Computed values

Q: What does DFT-PBE give for the (11-20) surface of CdInAlO4 (space group R3m) (6.6 Å film)?
A: The ionization energy is 5.97 eV.

Task: estimate the GFN1-xTB (tight binding) result for SiGe (space group Iba2).
Answer: mean atomic volume 21.3 Å^3/atom

Task: estimate the DFT-PBEsol result for the (110) facet of monoclinic intermetallic NiCu (space group C2/m, No. 12) (7.1 Å thick film).
Answer: mean distance to the closest neighbouring atom 2.379 angstrom, distance between the top and bottom atomic planes of the slab 6.163 angstrom and min. internuclear distance 2.322 angstrom

Task: estimate the DFT-HSE06 result for a (10-11) film of elemental antimony (around 11 Å in thickness).
Answer: calculated bandgap energy 0.00 eV

Q: What does DFT (LDA) give for rhombohedral manganese metagermanate (space group R3c, No. 161)?
A: The largest on-site spin moment is 4.686 μB.
When MnGeO3 (orthopyroxene (enstatite type), Pbca) is measured, the ordered moment is 4.04 μB (for Mn, 4.2 K, second Mn sublattice, neutron diffraction).

Q: What does DFT (LDA) give for the (100) facet of FeB-type hafnium monosilicide (space group Pnma, No. 62) (13.6 Å thick film)?
A: The mean density of states in a window of roughly ±0.2 eV centred on EF is 0.478 states/eV per atom.

Q: What does DFT-PBEsol give for the (110) facet of B2 nickel monoaluminide (10.1 Å thick film)?
A: The mean distance to the closest neighbouring atom is 2.442 angstrom, the distance between the top and bottom atomic planes of the slab is 8.263 angstrom and the min. internuclear distance is 2.392 angstrom.

Q: What does r2SCAN+rVV10 give for a sheet of rhombohedral dibismuth tritelluride (space group R-3m, No. 166) (2L)?
A: The ionization energy is 5.12 eV.
Experiment gives Bi2Te3 (R-3m) an ionisation energy of 5.3 eV (photoemission threshold).

Task: estimate the B3LYP result for monoclinic Se₂S (space group C2, No. 5) (remark: doubtful: it includes the strain energy of another functional's geometry).
Answer: ΔE_mix vs. P3121 Se and P3121 S 29.67 meV atom⁻¹

Task: estimate the DFT-r2SCAN result for monoclinic ordered Sc₀.₆In₀.₄N (space group C2/m, No. 12).
Answer: orientationally averaged electronic relative permittivity εr,∞ 8.578

Task: estimate the r2SCAN0 result for monoclinic Al₃Ta₃N₈ (aluminum tantalum nitride) (space group Pm, No. 6).
Answer: calculated widest band gap in the vicinity of the Fermi level 3.407 eV and calculated energy gap between occupied and unoccupied states 3.407 eV

Q: What does DFT-r2SCAN give for a sheet of BiSb₃Te₆?
A: The ionization energy is 5.18 eV.

Q: What does DFT-PBE give for a Zn-on-Mn substitution (Zn(Mn)) in tetragonal intermetallic Mn₂Al₅ (space group P4/mbm, No. 127) (doped with 25% zinc)?
A: The a is 8.865 angstrom, the cell length c is 2.730 angstrom, the mean dopant-site bond length (CN = 12) is 2.780 angstrom and the per-atom volume change ΔV/V0 is 2.920 %.

Task: estimate the PBE0@PBE result for 2H-WTe2 (space group P63/mmc).
Answer: calculated bandgap energy 1.81 eV
Experimentally, WTe2 (1T', 6-layer polytype) has a band gap of 0.06 eV (quantum spin Hall monolayer on bilayer graphene/6H-SiC, scanning tunneling spectroscopy).

Task: estimate the DFT-PBEsol result for the (11-20) facet of rhombohedral ordered Zr₀.₅Ti₀.₅N (space group R-3m, No. 166) (6.2 Å thick film).
Answer: mean density of states in a window of roughly ±0.2 eV centred on EF 0.495 states/eV per atom

Task: estimate the DFT-PBEsol result for the (010) facet of monoclinic NaAgCo₂O₄ (sodium silver cobalt oxide) (space group C2/m, No. 12) (7.2 Å thick film).
Answer: mean distance to the closest neighbouring atom 1.958 angstrom, distance between the top and bottom atomic planes of the slab 6.289 angstrom and min. internuclear distance 1.823 angstrom

Q: What does DFT-PBE give for the (110) surface of LaNiSi (space group I41md) (7.4 Å film)?
A: The mean distance to the closest neighbouring atom is 2.507 angstrom, the distance between the top and bottom atomic planes of the slab is 5.686 angstrom and the min. internuclear distance is 2.257 angstrom.

Q: What does DFT-PBE give for a Ga-on-Si substitution (Ga(Si)) (site 2 of 2) in tetragonal ordered Ge₀.₂₅Si₀.₇₅O₂ (space group P-4, No. 81) (1 of 6 replaced)?
A: The substitutional energy is 5.66 eV.

Q: What does DFT-PBEsol give for a neutral O monovacancy (V(O)) (site 2 of 2) in tetragonal Rb₂KTaO₈ (rubidium potassium tantalum oxide) (space group I-42m, No. 121) (24-site supercell)?
A: The average outward displacement of the defect's nearest neighbors is -0.967 angstrom and the greatest distance moved by any host atom is 0.967 angstrom.

Task: estimate the r2SCAN+rVV10 result for the (10-11) facet of rhombohedral intermetallic Co₂Ni₂Cu (space group R-3m, No. 166) (8.5 Å thick film).
Answer: mean density of states in a window of roughly ±0.2 eV centred on EF 0.837 states/eV per atom, spin polarization near EF -64.29 % and largest on-site spin moment 2.049 μB

Q: What does DFT-PBEsol give for orthorhombic Si₂GeN₄ (space group Imma, No. 74)?
A: The orientationally averaged electronic relative permittivity εr,∞ is 5.867.

Task: estimate the DFT-PBE result for a Hg-on-Ga substitution (Hg(Ga)) in rhombohedral In₃GaAlP₅ (indium gallium aluminum phosphide) (space group R3m, No. 160) (1 of 4 replaced).
Answer: calculated widest band gap in the vicinity of the Fermi level 0.886 eV and calculated energy gap between occupied and unoccupied states 0.000 eV

Task: estimate the DFT (LDA) result for tetragonal LiZrSiP (space group P4/nmm, No. 129).
Answer: mean atomic volume 15.0 Å^3/atom

Q: What does PBE0@PBE give for the (110) surface of HfSnS4 (space group Imma) (7.8 Å film)?
A: The calculated bandgap energy is 2.52 eV.

Q: What does DFT-PBE give for a neutral native Al interstitial (Alᵢ) in tetragonal ordered Al₀.₅Ga₀.₅F₃ (space group P4/mmm, No. 123) (32-atom supercell, elemental reference states) (remark: doubtful: it includes the strain energy of another functional's geometry)?
A: The defect formation enthalpy ΔHf is 4.13 eV.

Task: estimate the MACE-MPA-0 (machine-learned potential) result for tetragonal indium monobismuthide (space group P4/nmm, No. 129).
Answer: formation energy from the elements -0.01 eV atom⁻¹

Task: estimate the RPBE result for PtNiGe2 (space group Pmn21).
Answer: mean density of states in a window of roughly ±0.2 eV centred on EF 0.328 states/eV per atom

Q: What does DFT-r2SCAN give for a neutral S monovacancy (V(S)) in rhombohedral ordered CdS₀.₅Se₀.₅ (space group R-3m, No. 166) (28-atom supercell, elemental reference states)?
A: The defect formation enthalpy ΔHf is 2.65 eV.

Q: What does HSE06@PBE give for the (10-10) surface of wurtzite ZnSe (space group P63mc) (3.4 Å film)?
A: The ionization energy is 6.40 eV.
In experiments on ZnSe (phase not stated), the ionisation energy is 6.82 eV (photothreshold).

Q: What does DFT-PBE give for the (100) facet of tetragonal YTeF (space group P4/nmm, No. 129) (10.1 Å thick film)?
A: The calculated direct gap Eg,dir is 0.975 eV.

Task: estimate the DFT-PBEsol result for a neutral Al monovacancy (V(Al)) (8-fold site) in tetragonal intermetallic IrCu₄Al₅ (space group P4/m, No. 83) (30-site supercell).
Answer: mean density of states in a window of roughly ±0.4 eV centred on EF 0.272 states/eV per atom

Task: estimate the DFT-HSE06 result for orthorhombic CaTiO3 (space group Pnma).
Answer: calculated direct gap Eg,dir 3.858 eV
In the lab, it shows a smallest direct gap of 3.5 eV (orthorhombic perovskite, Gamma-Gamma, approximate).